DFT results

With r²SCAN, we obtain for CrY₂SrN₄ [Cmcm] a B/G of 1.73, a longitudinal wave speed cL of 6.77 km/s, a sound velocity vT (shear mode) of 3.87 km/s, a Debye sound velocity vD of 4.30 km/s, a Debye temperature TD of 522 K and a minimum phonon thermal conductivity of 1.3 W m-1 K-1. Calculations on Rh₂Mg₁₁ [I4̄3m] with r²SCAN yield a mean Mg Bader volume of 9.8 Å³ and a mean Rh Bader volume of 69.8 Å³.